With r2SCAN, we obtain for an interstitial nitrogen atom paired with a substitutional phosphorus atom on the ruthenium site in Ru (ruthenium) [P63/mmc] (96-site cell, d_pair = 3.50 Å, 1 host neighbor in common, CN(N–Ru) = 6) a relaxation volume change ΔV_rel on pairing of 0.1 Å3, a largest displacement among the host lattice atoms of 0.18 angstrom, a net Bader charge of nitrogen of -1.09 e, a shortest nitrogen-ruthenium distance of 1.98 angstrom, a net Bader charge of phosphorus of -0.33 e and a shortest phosphorus-ruthenium distance of 2.52 angstrom.
Calculations on the Ru-C pair (Ru on Mo's site and interstitial C) in Mo [Im-3m] (108-site supercell, 2.11 Å apart, sharing 4 host neighbours, C beside 5 Mo) with r2SCAN yield a relaxation volume change ΔV_rel on pairing of 0.2 Å3, a largest displacement among the host lattice atoms of 0.38 angstrom, a net Bader charge of ruthenium of -0.54 e, a shortest ruthenium-molybdenum distance of 2.77 angstrom, an off-center displacement of Ru of 0.07 angstrom and a net Bader charge of carbon of -1.38 e.